Calculations on rhombohedral LuBiTe₃ in R3m, No. 160 with HSE06 yield a computed direct band gap of 1.42 eV and a computed E_g^SOC of 0.08 eV.